Simulation summary

rev-vdW-DF2 predicts that SiCl2OCH3 adsorbed on Si-terminated HfSi(210) (axes b < c < a) has a shortest bond from adsorbate O to surface Hf of 2.26 Å, a shortest bond from adsorbate Si to surface Hf of 2.62 Å, a shortest bond from adsorbate Cl to surface Hf of 2.70 Å, a C-H bond length within the adsorbate of 1.10 Å, a C-O bond length within the adsorbate of 1.45 Å and a O-Si bond length within the adsorbate of 1.76 Å.